Computed values

According to DFT (PBEsol), a (111)-oriented surface of cubic Co (cobalt) (No. 225) (unreconstructed surface) (remark: not checked against measurements) has a WF of 5.19 eV. Experimentally, Co (fcc, Fm-3m) has a work function of 5 eV.